With r2SCAN+rVV10, we obtain for a gain peak (mostly the O-H stretch of hydrogen-bonded OH bonded to Si) in the infrared difference spectrum (after less before, reacting groups only, field normal to the surface, 20 cm-1 line width) of the step O-Hf(C5H5)(NMe2)(OH)* + H2O → O-Hf(C5H5)(OH)2* + HNMe2 (earlier: HfCp(NMe2)3 binds at O-H and loses NMe2 as HNMe2, then H2O replaces the grafted group's NMe2 with OH, releasing HNMe2) on α-cristobalite SiO2(101) surface with 4.9 single silanol groups per nm² (1.6 nm² supercell) (remark: not checked against measurements; the product may have lower forms) an IR intensity gain per cell, expressed as a single line of equal peak height of 180 km/mol.